Computed values

amorphous oxide with a metal composition of In:Ga:Zn = 2:1:2, O atom (bonded to 2 In and 1 Zn at 1.96 to 2.11 Å), defect-free quenched configuration #4
functional: r²SCAN with semicore states
remark: such values missed their lab check; a learned potential made the glass; the sign means little, as η is near 1
¹⁷O quadrupole coupling C_Q (eQV_zz/h): -4.29 MHz

bare α-Al2O3(0001), Si atom (bonded to 3 H and N; one of 2 alike) of intact adsorbed trisilylamine, coverage 0.73 per nm²
functional: PBEsol ΔSCF on r²SCAN+rVV10 geometries
remark: its lab check passed, but had no case like this; at best metastable, as a reacted form is lower
binding energy Eb of the silicon 2p3/2 level with respect to the vacuum level of the surface without adsorbates (calibrated to one measured line): 106.25 eV

second TS of aqueous Ga–O bond scission by the HF/H3O⁺ pair in Ga(OH)2(H2O)-OGa(OH)2(H2O) (a molecular model of Ga2O3), 3 further explicit waters, etchant at 1 mol/L, its parts already together, a path on which the metal first binds the new group; at this point: Ga-O breaks and H transfer
functional: ωB97M-V/SMD//B3LYP-D4
Wiberg bond index of the Ga–O bond to the leaving group: 0.08
IAO charge on the central Ga atom: 1.38 e
charge of the departing O atom in the intrinsic atomic orbital basis: -0.85 e

layered hexagonal Al0.75Sc0.25N alloyed with Gd (2.08% of the cation sublattice), flat layers imposed, relaxed lattice parameters and positions (zero stress), one Al35Sc12GdN48 SQS, no configurational averaging
functional: r²SCAN+rVV10
mean Al charge state from Bader partitioning, positive for electron loss: 2.51 e
mean Sc charge state from Bader partitioning, positive for electron loss: 1.88 e
mean Gd charge state from Bader partitioning, positive for electron loss: 1.84 e
mean N charge state from Bader partitioning, positive for electron loss: -2.34 e

one sulfur atom replacing a host atom in the outermost atomic plane of the stepped (10-15) face of ruthenium
functional: r²SCAN+rVV10 on rescaled rev-vdW-DF2 geometries
remark: the same calculation in rev-vdW-DF2 missed its lab check on pure metals
E_sub (S from H2S(g) − H2(g), Ru to Ru(s)): -2.21 eV
segregation energy E_seg with respect to the same type of site at a depth of 3.9 Å (negative if this site is favoured): -4.17 eV

GaN (space group P6_3mc) doped with 9.2×10²⁰ cm⁻³ of Si replacing 2.08% of the Ga atoms, neutral dopants arranged periodically, fixed undoped r2SCAN cell, without spin-orbit interaction
functional: HSE06 on r²SCAN geometries
remark: not checked against measurements
rigid-band Fermi level above the CBM of the pristine host at the same electron density: 1.159 eV
g(EF) of the undoped host in the rigid-band model at equal electron concentration: 1.6e+21 per eV per cm³

C2H2 adsorbed on Al-terminated Al3Ta(110)
functional: rev-vdW-DF2
ΔZPE of adsorption: 0.08 eV
net QTAIM charge on the adsorbate: -1.71 e
ΔΦ upon adsorption (1 adsorbate per 1.4 nm²): -0.07 eV
harmonic ν_max of the adsorbate: 2967 cm^-1

CdF2(111), reaction Cd* + 2 F* + CH4(g) → Cd vacancy + CdF(CH3)(g) + HF(g) at a top Cd atom (originally bonded to 7 F), 1.50 nm² supercell
functional: ωB97M-V//r²SCAN+rVV10
remark: r2SCAN+rVV10 missed its lab check on which materials etch
energy change of the overall reaction per etched atom: 5.15 eV

a 6-atom Ir cluster on β-Si3N4(10-10) with 4.5 NH2 and 4.5 NH per nm², lowest form found, unreacted with the surface
functional: rev-vdW-DF2
remark: the same calculation in r2SCAN+rVV10 missed its lab check; an atom lies within the surface; may include a change of the surface itself; rests on an intact structure that is metastable against reacting with the surface
average adatom–adatom binding energy per atom of the cluster, isolated-adatom reference (positive = attractive): 2.36 eV
reaction energy for cluster(N) → cluster(N−1) + isolated adatom, all adsorbed: 3.22 eV

RhSi (rhodium silicide) (Pnma), V_Si–O complex, O with 2 Si and 1 Rh neighbors
functional: r2SCAN meta-GGA
remark: not checked against measurements
binding energy of interstitial oxygen to the vacancy excluding ZPE (positive for attraction): 1.77 eV
interstitial O–vacancy binding energy including zero-point energy (positive = attractive): 1.79 eV

Hf(OMe)4 adsorbed on bare Cu(111), coverage 1.14 per nm², intact
functional: r²SCAN+rVV10
remark: this method missed its lab check; counts from the monomer, though the vapour can be largely dimers
Ead (negative values indicate attraction to the surface): -1.42 eV

the gas-phase dissociation ZrHF⁻ → ZrH⁻ + F
functional: ωB97M-V//ωB97X-D3(BJ)
remark: not checked against measurements
E_diss at 0 K: 6.88 eV

non-crystalline Al2O3 layer over a non-crystalline In3GaZn2O8 underlayer, Zn atom (bonded to 3 O at 1.88 to 2.21 Å and 1 N at 1.98 Å; bonded to the added N; 0.2 Å into the amorphous In3GaZn2O8 from the interface) at an O vacancy with added NH (charge 0; 1.1 Å into the amorphous In3GaZn2O8 from the interface) in a stack
functional: r²SCAN ΔSCF on HSE06 geometries
remark: atoms' shifts narrowly missed their lab check; one small model of the interface
Zn 2p core-level shift with respect to the mean binding energy in the interior of a-In3GaZn2O8 without the defect: 0.03 eV

pristine Mo(110), reaction [C5H7O2]* + Mo(PhEt)2 → [C5H7O2]Mo(PhEt)* + PhEt (Mo(PhEt)2 = bis(ethylbenzene)molybdenum) at a full inhibitor layer of acetylacetone (enol) (bound by Hacac → C5H7O2* + ½ H2; 3.3 per nm²), surface cell area 1.54 nm²
functional: rev-vdW-DF2//r²SCAN+rVV10
remark: not checked against measurements
reaction energy from the separated reactants to the separated products: 1.67 eV

SiH3(NEt2) adsorbed on bare Si(100), with buckled dimers (p(2×2)), molecularly adsorbed at 0.85 per nm²
functional: r²SCAN+rVV10
remark: at best metastable, as a reacted form is lower in r2SCAN+rVV10
adsorption-induced deformation energy of the surface: 0.47 eV
deformation energy of the adsorbate: 0.67 eV
adsorbate-surface interaction energy E_int at the adsorbed geometry: -2.86 eV
Ec^nl contribution to E_ads: -0.48 eV

Rb–Tc pair (neutral atoms, isolated), lowest-lying state found, measured from the free-atom dissociation limit
functional: scalar-relativistic Hartree-Fock
remark: not checked against measurements
potential energy of interaction with the atoms 2.4 Å apart: 2.479 eV
potential energy of interaction with the atoms 2.6 Å apart: 1.726 eV
potential energy of interaction with the atoms 2.8 Å apart: 1.260 eV